| compound | symmetry | method | result |
|---|---|---|---|
| CaMgS2 | R-3m | DFT (r2SCAN) | magnetization M 0.00 Bohr magnetons per atom |
| Ba5O4 | Immm | r2SCAN+rVV10 | magnetization M 0.00 Bohr magnetons per atom |
| Rb2SnCl2F2 | Pnma | r2SCAN+rVV10 | shear modulus G 7 GPa; Young's modulus (Y) 19 GPa |
| Be2SiC2 | P-4m2 | DFT (r2SCAN) | absorption length at 30.4 nm (TDDFT) 54.7 nm; absorption length at 58.4 nm (TDDFT) 9.0 nm; TDDFT reflectance at 30.4 nm 0.96 %; TDDFT reflectance at 58.4 nm 41.5 % |